1. adsorbed (CH₃)₃CNH₂ on Ir(111) with preadsorbed F at 11.6 atoms/nm², lateral cell area: 1.03 nm²: rev-vdW-DF2 shortest H-Ir distance (adsorbate H, surface Ir) 1.94 angstrom, shortest N-Ir distance (adsorbate N, surface Ir) 2.13 angstrom, maximum C-C bond length within the adsorbate 1.54 angstrom, intra-adsorbate C–H bond length 1.15 angstrom, intra-adsorbate C–N bond length 1.52 angstrom